1. low-density a-InGaZnO4 model with ρ = 5.24 g·cm⁻³, O atom (neighbours Ga at 1.84 Å (which has 4 O), Ga at 1.88 Å (3 O), In at 2.07 Å (5 O); 2.97 Å from the defect) at an O vacancy (charge 0; the missing O was bonded to 1 In, 1 Ga and 1 Zn; nearest metals Ga at 1.5 Å, Zn at 1.7 Å, In at 2.3 Å, Zn at 3.0 Å and Zn at 3.2 Å), broadening = 1 eV, energy calibrated to expt. ZnO peak: r²SCAN with a full core hole (remark: such values missed their lab check; a learned potential made the glass; the structure isn't a minimum in HSE06) O K-edge absorption onset at a cross section of 0.25 Mb 532.12 eV, absorption-weighted mean photon energy ⟨E⟩ at the O K edge from 528 to 548 eV 538.74 eV, 1st peak energy in O K-XANES (of 3 peaks) 534.6 eV, E_peak (O K-edge XAS, 2nd of 3 peaks) 537.8 eV, O K-edge XANES peak position (peak 3 of 3) 543.3 eV